Simulation summary

At the r²SCAN+rVV10 level, H2O2 on a Si(100)-(2×1) slab whose dimers each hold one NH2 and one H, with all NH2 on the same side of the row (intact molecule, surface coverage 0.85 nm^-2) (remark: at best metastable, as a reacted form is lower in r2SCAN+rVV10) shows a substrate deformation energy E_def,sub of 0.12 eV, an adsorbate preparation energy of 0.03 eV, an adsorbate-surface interaction energy E_int at the adsorbed geometry of -0.81 eV, an adsorption energy contribution from nonlocal vdW correlation of -0.15 eV, a change in zero-point vibrational energy on adsorption of 0.05 eV and a highest normal-mode wavenumber of the adsorbate in the harmonic approximation of 3644 cm-1.